Calculated properties

atomic Ru adsorbed on Ru(0001) / RPBE//rev-vdW-DF2 (remark: the same calculation in rev-vdW-DF2 missed its lab check) / formation energy (against Ru(s)): 1.24 eV